r2SCAN+D3(BJ) gives a freestanding sheet of Ta3TeI7 (P6_3mc) (1 ML) (remark: doubtful) an ionization potential of 5.38 eV.